When ReF₄⁻ formation by electron attachment to gas-phase ReOF₄ with loss of a neutral oxygen atom is calculated with r²SCAN-D4//ωB97X-D3(BJ) (remark: not checked against measurements; a ground state's spin is unsure), the thermodynamic energy threshold E_thr at 0 K is 3.76 eV.

When HfCl4 adsorbed on a full inhibitor layer of bis(dimethylamino)dimethylsilane (bound by SiMe2(NMe2)2 + H* → SiC4H12N* + C2H7N; 1.9 per nm²) on disordered RuO₂ layer on Ru(0001), with 3.8 OH per nm² (a model of ruthenium's native oxide) (1.57 nm² supercell) is calculated with rev-vdW-DF2//r²SCAN+rVV10 (remark: not checked against measurements; its electronic state is in doubt; one patch of a glass that a learned potential made), the molecular adsorption energy, E(surface + molecule) − E(surface) − E(molecule) is -0.50 eV.

We ran scalar-relativistic r²SCAN on an isolated neutral Fe–Sb atom pair (iron projectile, antimony target at rest, energies in the laboratory system, classical scattering by the repulsive branch of the lowest state identified) (remark: not checked against measurements) and found that its −(1/N)(dE/dx)_n at E = 146 eV is 280 eV Å², its −(1/N)(dE/dx)_n at E = 438 eV is 526 eV Å², its −(1/N)(dE/dx)_n at E = 1459 eV is 930 eV Å² and its −(1/N)(dE/dx)_n at E = 4376 eV is 1480 eV Å².

When the gas-phase dissociative ionization e⁻ + MoCpBr → MoBr⁺ + Cp + 2 e⁻ is calculated with B2GP-PLYP-D3(BJ)//ωB97X-D3(BJ) (remark: not checked against measurements), the thermodynamic energy threshold E_thr at 0 K is 12.06 eV.

We ran r²SCAN + T-matrix and Boltzmann transport on the Mo(Ga) defect in corundum-type gallium sesquioxide (q = +3, defect density 1×10²⁰ cm⁻³, without phonon-carrier scattering) (remark: this method missed its lab check on dopants that give free carriers; the defect's scattering is probably a little low; the change in the bonds probably reaches beyond the atoms calculated) and found that its average inverse phonon lifetime due to defects at 1.5 THz is 4.3 ns⁻¹, its average inverse phonon lifetime due to defects at 2 THz is 19 ns⁻¹, its average inverse phonon lifetime due to defects at 3 THz is 160 ns⁻¹, its average inverse phonon lifetime due to defects at 4 THz is 130 ns⁻¹, its average inverse phonon lifetime due to defects at 6 THz is 130 ns⁻¹ and its average inverse phonon lifetime due to defects at 8 THz is 140 ns⁻¹.

We ran r²SCAN on r²SCAN+rVV10 geometries on a Si atom (bonded to N and 3 C; one of 2 alike) of gaseous (bis(trimethylsilyl)amido)diethylindium (InEt2(hmds)) (isolated molecule) and found that its Bader atomic charge q(Si) in the electronic ground state is 2.87 e and its Bader charge on Si in the core-hole state, including the charge of the hole is 2.22 e.

We ran PBE0-D3(BJ) on r²SCAN+rVV10 geometries on the reaction Ca-O + H2O → Ca-OH + H-O of one molecule with one Ca-O bond in a-CaMgSi₂O₆ (at one 2.24 Å bond picked for a low transition state, with the attacked Ca bonded to 5 O, and the leaving O to 1 Si, 1 Mg and 1 Ca at angles of 99° and 107° to the bond) (remark: a learned potential made the glass) and found that its computed band gap at Γ of the host cell before the molecule is added is 6.59 eV and its computed Γ-point band gap of the supercell in the pre-reaction complex is 6.67 eV.

We ran RPBE on r²SCAN+rVV10 geometries on one Cr atom on free-standing pristine monolayer GaSe (remark: not checked against measurements) and found that its through-plane migration barrier across the sheet from the deepest site is 1.05 eV.

When HF-mediated Si–O bond scission in the SiO₂ model cluster Si(OH)F₂-OSiH₃ in water (with 3 extra explicit water molecules and 1 M etchant, via an associative route) is calculated with ωB97M-V/C-PCM//B3LYP-D4 (remark: this method missed its lab check; the change with temperature is unreliable), the log₁₀(k_TST/s⁻¹) per bond (80 °C, [etchant] = 1 M) is 5.2.

When a C atom (bonded to 3 H and Si; one of 3 alike) of intact adsorbed SiHMe3 on pristine surface of amorphous InGaZnO₄ (adsorbed at a surface density of 0.86 × 10¹⁴ per cm²) is calculated with r²SCAN+rVV10 (remark: one small patch, and a learned potential made the glass; at best metastable, as a reacted form is lower), the d(C–H) is 1.09 Å, the d(C–Si) is 1.86 Å and the z coordinate relative to the highest non-hydrogen atom of the slab without adsorbate is 1.8 Å.

When the Hf(Mo) defect in MoSi₂ (moly disilicide) [I4/mmm] is calculated with RPBE (remark: not checked against measurements), the E_f − E_f,min for Hf sites, Mo-rich limit bounded by zero native defect formation energy is 2.82 eV, the E_f − E_f,min for Hf sites, Si-rich limit bounded by zero native defect formation energy is 0.00 eV and the relative formation energy of Hf (most stable site = 0) at chemical potentials midway between the two limits is 0.00 eV.

When the C(Si)–P(Si) center in alpha-quartz silicon(IV) oxide [P3₂21] (charge +1, C1 symmetry, local vibrational mode: the 2nd highest of 4) is calculated with r2SCAN meta-GGA, the fraction of the mode's kinetic energy localized on the defect's C atom is 0.66, the mode kinetic energy fraction on O at 1.29 Å from the defect's C is 0.14, the mode kinetic energy fraction on O at 1.28 Å from the defect's C is 0.12, the mode kinetic energy fraction on O at 1.27 Å from the defect's C is 0.04 and the vibration angle of the defect's C atom with respect to the c-axis is 66 degrees.

We ran r2SCAN meta-GGA on the Ruᵢ defect in wurtzite beryllium monoxide [P6₃mc] and found that its shortest Ru–O bond length, q = +5 is 1.88 Å, its shortest Ru–O bond length, q = +4 is 1.88 Å, its shortest Ru–O bond length, q = +3 is 1.97 Å, its shortest Ru–O bond length, q = +2 is 2.01 Å, its shortest Ru–O bond length, q = +1 is 2.05 Å and its shortest Ru–Be bond length, q = 0 is 1.91 Å.

When a Si dangling bond (backed by two Ge and one Si) near the interface of HfO2/SiO2 on Si0.75Ge0.25(001) strained to Si (0.6 Å into the Si0.75Ge0.25 from interface 4, the lower (001) face of Si0.75Ge0.25 against SiO2, total charge 0, reaction: Si• + HCl → Si-Cl + H) is calculated with RPBE + transition-state theory with a kT/h prefactor (remark: one path at one site in one model; a route with other bond changes is lower; the released atom ends up bonded, not free; not checked against measurements), the base-10 logarithm of the zero-point-corrected forward rate in s⁻¹ at 125 °C is 10.6, the base-10 logarithm of the zero-point-corrected forward rate in s⁻¹ at 400 °C is 11.8, the log10(k_reverse [s⁻¹]) at 125 °C, incl. ZPE is 5.0 and the log10(k_reverse [s⁻¹]) at 400 °C, incl. ZPE is 8.5.

We ran HISS on a complex of an O vacancy and 2 substitutional La (replacing 2 neighboring Hf) close to the amorphous HfO₂/amorphous In₂O₃ interface (2.0 Å from interface 1 on the amorphous HfO₂ side) (remark: one site in one model; a lower structure may be missing; a hybrid's energy for a metal is a doubtful reference; not checked against measurements) and found that its passivation reaction energy (negative if exothermic) exchanging atoms with double hcp La and hcp Hf (Fermi level at mid-gap of amorphous In2O3) is 4.83 eV.

When B in place of one N atom 2.1 Å below the TiN(100) surface is calculated with rev-vdW-DF2 (remark: this method missed its lab check on pure metals), the substitution energy (B taken from gaseous BH3 minus 3/2 H2, N returned to gaseous NH3 minus 3/2 H2) is 0.63 eV and the energy of segregation from the corresponding site 4.3 Å deep to this site (negative if favorable) is -0.14 eV.

We ran HSE06 hybrid DFT on amorphous oxide of indium and scandium, metal atomic ratio 5:1 (remark: a learned potential made the glass; not checked against measurements) and found that its average electron effective mass is 0.267 m_e.

When splitting of RuO(OH)* into co-products RuO* and OH* on the (101̄5) face of ruthenium is calculated with RPBE//rev-vdW-DF2 (remark: the barrier may be too low, as DFT didn't follow the whole path), the activation barrier relative to the adsorbed reactant is 0.28 eV.

When O vacancy with added H near the amorphous HfO₂/amorphous InGaZnO₄ interface (5.7 Å from interface 1 on the amorphous HfO₂ side) is calculated with HISS (remark: one site in one model; a lower structure may be missing; the passivant doesn't stay bonded at the defect; includes a wider rearrangement of the stack; not checked against measurements), the reaction energy of passivation with H₂ as the atomic reservoir, E_F at midgap of amorphous InGaZnO₄ (negative if exothermic) is -2.55 eV.

When SiH2(NHtBu)2 adsorbed on amorphous HfO2 with 6.7 OH per nm² (molecular adsorption, coverage 0.42 nm⁻²) is calculated with rev-vdW-DF2//r²SCAN+rVV10 (remark: not checked against measurements; one small patch, and a learned potential made the glass), the E_slab+ads − E_slab − E_ads,free is -1.06 eV.

We ran DLPNO-CCSD(T)/CBS//B3LYP-D4 plus ωB97M-V/SMD solvation on hydrolysis of the Si–O bond in the SiO₂ cluster model Si(OH)₃-OSiH₃ by H2O in aqueous solution (1 further explicit water, in pure water, associative path) (remark: this method missed its lab check; the change with temperature is unreliable) and found that its log10(k_Eyring/s⁻¹) per bond at 80 °C in pure water is -6.6 and its log10(k_Eyring/s⁻¹) per bond at 160 °C in pure water is -4.7.

When the gas-phase reaction SeCl2 → SeCl + Cl is calculated with CCSD(T)//PBE0-D3(BJ), the bond dissociation enthalpy, ΔH_298 is 234.4 kJ mol⁻¹.

We ran a collision-limit estimate on PBE0-D3(BJ) on the gas-phase reaction [Sc(nPr)3]2 → 2 Sc(nPr)3 (remark: not checked against measurements) and found that its log10 of an upper bound on the high-pressure rate constant in s⁻¹ at 200 °C is -2.5, its log10 of an upper bound on the high-pressure rate constant in s⁻¹ at 300 °C is 1.3 and its log10 of an upper bound on the high-pressure rate constant in s⁻¹ at 400 °C is 4.0.

When the P21/c phase of ZrO₂ (epitaxially strained to the (101) plane of the polar phase at -2% biaxial strain, in its own lowest-energy orientation) is calculated with DFT-LDA (remark: not checked against measurements; the monoclinic phase is strongly distorted), the orientationally averaged static dielectric constant, clamped cell is 25.3, the static permittivity normal to the film (at fixed strain, with its long axis at about 45° to the film's normal, its twofold axis in the film's plane and the normal within its acute angle) is 23.7, the ⟨ε_∞⟩ is 5.30, the minimum principal static dielectric constant (clamped, constant strain) is 17.8, the intermediate principal component of the static permittivity tensor (clamped) is 23.2 and the highest principal static relative permittivity at constant strain is 35.0.

When Ti-doped ZnO (P63mc, 2.78% of Zn sites substituted, 1.2×10²¹ cm⁻³) (non-SOC calculation, ordered array of neutral impurities, host at its undoped r2SCAN lattice constants) is calculated with LAK on r²SCAN geometries (remark: not checked against measurements), the mean energy of the second-lowest Ti d level in the conduction band (above the valence band edge) is 3.16 eV, the bottom of the second-lowest Ti d level in the conduction band (above the valence band edge) is 3.13 eV, the top of the second-lowest Ti d level in the conduction band (above the valence band edge) is 3.23 eV, the filling of the second-lowest Ti d level in the conduction band is 0.0 % and the share on Ti of the second-lowest Ti d level in the conduction band is 80 %.

We ran RPBE on r²SCAN geometries on Ir-site W at the energy barrier top for 1/6[112̄] shear on (111) in Ir (iridium) [Fm3̄m] (remark: not checked against measurements) and found that its segregation energy at the site closest to the fault plane (negative = bound) is 0.062 eV and its E_seg at the most stable site near the fault, negative for binding is -0.159 eV.

When a single adsorbed C atom on Si-terminated PtSi(011), cell axes ordered b < a < c is calculated with rev-vdW-DF2 (remark: this method missed its lab check), the ΔE_form (ref. CH₄(g) and H₂(g)) is 3.39 eV.

We ran r²SCAN+rVV10 on an isolated slab of 12 cation layers cleaved from bulk α-Al₂O₃ (corundum, R3̄c) along the (101̄0) plane (indices for (a, b, c) = (4.8, 4.8, 13.0) Å, 3 H₂O(ads) per 62 Å² on each side) (remark: not checked against measurements) and found that its average surface M–O_2c bond length is 1.74 Å, its mean QTAIM charge of surface O with 2 nearest-neighbour cations is -1.63 e, its average surface M–O_3c bond length is 1.86 Å, its mean QTAIM charge of surface O with 3 nearest-neighbour cations is -1.64 e, its ⟨d_M–OH⟩ for 1-coordinate surface OH is 1.83 Å and its average Bader charge on surface OH species coordinated to 1 metal atom is -0.79 e.

We ran LAK on an O vacancy in a stack of orthorhombic Hf0.5Zr0.5O2 between TiN(111) electrodes (1.4 Å from the electrode's outer plane at interface 2, at a site bonded to 2 Hf + 3 Ti, 6.3×10¹³ per cm²) (remark: one site in one model; the oxide holds a little charge at the Fermi level; only its sign was checked against measurements) and found that its electron injection barrier shift (positive = EWF increase) is 0.01 eV.

When H2 adsorbed on a full inhibitor layer of (dimethylamino)trimethylsilane (bound by SiMe3(NMe2) + H* → SiC3H9* + C2H7N; 2.7 per nm²) on amorphous MoO3 with 4.1 OH per nm² (a model of molybdenum's native oxide) (1.46 nm² cell) is calculated with r²SCAN+rVV10 (remark: one patch of a glass that a learned potential made), the change in surface dipole moment per simulation cell upon adsorption (positive when its positive end faces outward) is -0.08 e Å, the zero-point energy correction to the adsorption energy is 0.08 eV and the entropy change upon adsorption within the harmonic approximation, T = 250 °C, p = 1 bar is -89 J/(mol K).

When the reaction H2(g) + Br* → H* + HBr(g) (exchange with a surface group; the two bonds swap partners) at a surface Ge atom on Br-passivated Ge(111) (1.25 nm² surface cell) is calculated with transition-state theory on HSE06-D3(BJ)//r²SCAN+rVV10 (remark: not checked against measurements; a higher saddle may lie on the way), the common logarithm of the barrier-crossing frequency per free site, in s⁻¹, from the gas at 1 Torr and 300 °C is -14.7, the common logarithm of the barrier-crossing frequency per free site, in s⁻¹, from the gas at 1 Torr and 400 °C is -11.9 and the common logarithm of the barrier-crossing frequency per free site, in s⁻¹, from the gas at 1 Torr and 500 °C is -9.8.

When cleavage of the CHCl–Br bond in gas-phase CHClBr is calculated with PBE0-D3(BJ)//ωB97X-D3(BJ) (remark: not checked against measurements; a ground state's spin is unsure), the ΔE_diss(0 K) is 3.27 eV.